r2SCAN run on Ce4Ni15Al5 (space group Amm2) finished: formation enthalpy = -0.46 eV atom⁻¹
r2SCAN run on Ta2BeB6 (space group P6/mmm, no. 191) finished: volume per atom = 8.6 A^3/atom
r2SCAN run on Li5SbS4 (space group R-3m, no. 166) finished: volume per atom = 17.9 A^3/atom
r2SCAN run on LaGdO3 (space group Pnma, no. 62) finished: crystallographic density Dx = 7.24 g/cm³, energy above the lowest-energy combination of other phases = 36 meV/atom, atomization energy per atom = 6.96 eV atom⁻¹